Simulation summary

We ran harmonic transition-state theory on r²SCAN+rVV10//rev-vdW-DF2 on the NH3 + Cl → NH2 + HCl reaction with all species adsorbed on Al/Ir-terminated IrAl(110) (remark: the same calculation in rev-vdW-DF2 missed its lab check on barriers) and found that its log10 of the site-normalized backward rate constant in s⁻¹ at unit coverages, 300 °C is 10.7. When the reaction Ti(N(CH3)2)Cl2* → Ti(N(CH3)2)Cl* + Cl* on Al-terminated Al3Ti(110) is calculated with harmonic transition-state theory on optB88-vdW//rev-vdW-DF2 (remark: the same calculation in rev-vdW-DF2 missed its lab check on barriers; the program warned about an electronic state), the log10 of the site-normalized backward rate constant in s⁻¹ at unit coverages, 300 °C is 11.3. When the bimolecular surface reaction of MoF6 and BH2 adsorbates to MoF5 and BH2F adsorbates on the (110) face of molybdenum is calculated with harmonic transition-state theory on RPBE//rev-vdW-DF2 (remark: the path may rise further; only an estimate, as no saddle converged; further bonds break past the saddle), the log10 of the site-normalized backward rate constant in s⁻¹ at unit coverages, 300 °C is 2.2. We ran harmonic transition-state theory on r²SCAN+rVV10//rev-vdW-DF2 on SiC* → C* + Si* on Al/Sc-terminated Al3Sc(111) (remark: the same calculation in rev-vdW-DF2 missed its lab check on barriers; an adsorbed atom has sunk below the surface) and found that its log10 of the site-normalized backward rate constant in s⁻¹ at unit coverages, 300 °C is -0.2. We ran harmonic transition-state theory on rev-vdW-DF2 on the reaction Ni(iPr-dad)2* → Ni(iPr-dad)* + iPr-dad* on Ni/Si-terminated NiSi(111) (iPr-dad: 1,4-diisopropyl-1,4-diazabutadiene) (remark: this method missed its lab check on barriers; the surface itself rearranges; the path may rise further; only an estimate, as no saddle converged) and found that its log10 of the site-normalized backward rate constant in s⁻¹ at unit coverages, 300 °C is -28.1. We ran harmonic transition-state theory on RPBE//rev-vdW-DF2 on the reaction CCCC* → CCC* + C* on Si-terminated TaSi2(10-12) (remark: the surface itself rearranges; a lower minimum than the products' lies just after the saddle) and found that its log10 of the site-normalized backward rate constant in s⁻¹ at unit coverages, 300 °C is 3.0. We ran harmonic transition-state theory on r²SCAN+rVV10//rev-vdW-DF2 on the Al-terminated γ-TiAl(110) surface reaction TiI4* + Al(CH3CH(CH2)CH3)3* → TiI3* + Al(CH3CH(CH2)CH3)3I* (remark: the same calculation in rev-vdW-DF2 missed its lab check on barriers; the energy of spin polarization is rev-vdW-DF2's; the program warned about an electronic state; close to its periodic image, so may depend on the cell's size; only an estimate, as no saddle converged; the slab's lower magnetic state isn't used) and found that its log10 of the site-normalized backward rate constant in s⁻¹ at unit coverages, 300 °C is -0.8. When the reaction Rh(C2H4)2(acac)* + O* → Rh(C2H4)2* + CH3C(O)2CHC(CH3)O* on Rh(211) (acac: acetylacetonate) is calculated with harmonic transition-state theory on rev-vdW-DF2 (remark: this method missed its lab check on barriers; a pose with a barely broken bond is lower; only an estimate, as no saddle converged), the log10 of the site-normalized backward rate constant in s⁻¹ at unit coverages, 300 °C is 3.9. When the reaction Cu(Cp)* + H* → Cu* + CpH* on Al-terminated θ-CuAl2(001) is calculated with harmonic transition-state theory on rev-vdW-DF2 (remark: this method missed its lab check on barriers; the surface itself rearranges; the saddle is only one stage's, and another may be higher; DFT didn't follow the whole path), the log10 of the site-normalized backward rate constant in s⁻¹ at unit coverages, 300 °C is 5.0. We ran harmonic transition-state theory on r²SCAN+rVV10//rev-vdW-DF2 on the reaction CH2CH* → CH2* + CH* on Si-terminated PtSi(011) (axes b < a < c) (remark: the same calculation in rev-vdW-DF2 missed its lab check on barriers; the surface itself rearranges) and found that its log10 of the site-normalized backward rate constant in s⁻¹ at unit coverages, 300 °C is 4.9. We ran harmonic transition-state theory on RPBE//rev-vdW-DF2 on the reaction cyclo[C(CH2CH3)(SiI3)CHCHCHCH]* → (EtCp)* + SiI3* on Si-terminated CoSi2(111) and found that its log10 of the site-normalized backward rate constant in s⁻¹ at unit coverages, 300 °C is -4.5 and its log10 of the fraction of gas-phase collisions with the surface that lead to reaction at 300 °C is -21.0. We ran harmonic transition-state theory on optB88-vdW//rev-vdW-DF2 on the reaction Ti(NH2)I4* → TiI4* + NH2* on N/Ti-terminated TiN(100) (remark: the same calculation in rev-vdW-DF2 missed its lab check on barriers; an adsorbed state has a lower form, perhaps behind a barrier; a lower minimum than the products' lies just after the saddle) and found that its log10 of the site-normalized backward rate constant in s⁻¹ at unit coverages, 300 °C is 13.1.